Computed values

formula, symmetry, case, theory, result, expt.
Fe4ZrBaP4, "C2/m, no. 12", +0.8% (100) biaxial strain, PBE, lattice parameter a 10.56 Å; lattice constant b 3.878 Å; unit-cell edge length c 7.847 Å; density ρ 6.388 g/cc; mean nearest-neighbor separation 2.357 Å; shortest Zr nearest-neighbour distance 3.006 Å, -
VNaSe2, "R-3m, no. 166", -, PBEsol, lattice parameter a 3.708 Å; unit-cell edge length c 20.41 Å; density ρ 4.754 g/cc; mean nearest-neighbor separation 2.649 Å, "a = 3.721, c = 20.53 Å (type II, rhombohedral, hexagonal axes, T at or above 50 K transition, X-ray diffraction), density 4.63 g/cm³ (type II, NaCrS2 type, 300 K, X-ray density, X-ray diffraction)"